Computed values

formula; symmetry; case; functional; remark; result
alpha-quartz SiO2; P3221; P on Si's site next to a vacancy of O, net spin 0 μB at charge +1 and 1 μB at charge 0, in a metastable form at charge 0; HSE; -; "ΔQ (+1/0) 5.69 amu^½ Å; largest atomic displacement between the +1 and 0 charge states 0.59 angstrom"
adsorbate-free Ge(001)-(2×1) strained biaxially by +1.5% in the surface plane; -; reaction AsH3(g) → AsH2* + H* (dissociative adsorption) at the two atoms of one dimer (bare Ge and bare Ge), surface cell area 2.64 nm²; RPBE//r²SCAN+rVV10; not checked against measurements; "adsorption energy of the reactant before it reacts (negative values mean binding) -0.21 eV; E(product) − E(separated reactants) -1.03 eV"
the gas-phase reaction [Sn(OMe)2]2 → 2 Sn(OMe)2; -; -; ωB97M-V//PBE0-D3(BJ); not checked against measurements; "enthalpy of dissociation at 298 K 172.9 kJ/mol; ΔG (298 K, 1 bar) 116 kJ/mol; ΔG (500 K, 1 bar) 75 kJ/mol; ΔG (700 K, 1 bar) 35 kJ/mol"
H2PO4⁻-induced splitting of the Si–N bond of the water-solvated silicon nitride cluster Si(NH2)2F-NHSiH3; -; extra explicit waters: 3, etchant: 1 M, mechanism: associative; ωB97M-V/C-PCM//B3LYP-D4; this method missed its lab check; "Gibbs free energy of association of the separated reactants into the reactant complex at 25 °C 21.4 kJ/mol; ΔG‡(TS1) vs. separated reactants (Si–O formation + H transfer, 25 °C) 26.9 kJ/mol; Gibbs free energy at 25 °C of adduct intermediate Int1 referenced to the infinitely separated reactants -28.4 kJ/mol; Gibbs free energy change from the isolated reactants to the second transition state (hydrogen transfer) at 25 °C 6.6 kJ/mol; ΔG of the second intermediate vs. separated reactants (adduct, 25 °C) 4.6 kJ/mol"